First-principles data

Task: estimate the PBEsol+D3(BJ) result for Ga$_2$AlPSb$_2$ [Imm2] (remark: doubtful: the gap is so narrow that the bands may be inverted).
Answer: mean electron effective mass 0.04 m_e

Task: estimate the DFT (r2SCAN) result for In$_2$Al$_3$As$_3$P$_2$ [R3m] (+1% biaxial strain in the (0001) plane).
Answer: lattice constant a 4.122 Å, lattice constant c 49.64 Å, density 4.074 g/cm³, mean distance to the nearest neighbour 2.444 Å, shortest distance from As to its first shell of neighbours 2.462 Å and longest distance from As to its first shell of neighbours 2.643 Å